Computed values

* melt-quenched amorphous InGaZnO4 (quench rate 270 K/ps), Ga atom (bonded to 4 O; 3.59 Å from the defect) at an O vacancy holding one H (charge +1; as H on metal; the missing O was bonded to 2 In and 1 Ga; nearest metals Ga at 1.5 Å, In at 2.2 Å, In at 2.7 Å, Ga at 3.5 Å and Ga at 3.6 Å): LAK on r2SCAN geometries (remark: such values missed their lab check; a learned potential made the glass) ⁷¹Ga quadrupole coupling constant (C_Q) -11.1 MHz
* an isolated pair of neutral Li and I atoms, lowest electronic state found, relative to the separate atoms: scalar-relativistic r2SCAN (remark: not checked against measurements) energy relative to the separated atoms at R = 1.4 Å 7.638 eV, energy relative to the separated atoms at R = 1.5 Å 4.196 eV, energy relative to the separated atoms at R = 1.6 Å 1.657 eV, energy relative to the separated atoms at R = 1.8 Å -1.495 eV, energy relative to the separated atoms at R = 2 Å -3.020 eV
* interstitial O at the coincidence interface of B20 CoSi(001) with bcc Ta(110), one solute atom per 1.15 nm², matched at 6:15 surface cells, rotated by 1°, Ta strained by 2.7% and -3.2%: r²SCAN (remark: this method missed its lab check; an idealized interface, with no sites tried inside the Ta; may not be fully relaxed; the host has moments that may be an artifact; the interface was relaxed in a higher electronic state; the conductor would break within itself first) change in ideal work of separation per segregant atom, Rice-Wang thermodynamic model, segregant on the Ta fracture surface (negative if embrittling) -1.29 eV, solute-induced change in work of separation, with the solute on the Ta side after fracture -0.18 J m⁻²
* bixbyite In2O3 in Ia-3, N on O's site, in its lowest form at each charge: HSE (remark: the supercell may bias an open shell's anisotropy; not checked against measurements) ε(0/-1) − E_VBM at ΔV/V = -1.5% (hydrostatic) 1.941 eV, ε(0/-1) − E_VBM at ΔV/V = +1.5% (hydrostatic) 1.912 eV, E_v-referenced 0/-1 charge-state transition energy at -2% biaxial strain in the (001) plane, most favourable orientation 1.964 eV, E_v-referenced 0/-1 charge-state transition energy at +2% biaxial strain in the (001) plane, most favourable orientation 1.918 eV, CTL (0/-1) from the valence band edge at -1% strain, [110] uniaxial loading, most favourable orientation 1.933 eV, CTL (0/-1) from the valence band edge at +1% strain, [110] uniaxial loading, most favourable orientation 1.938 eV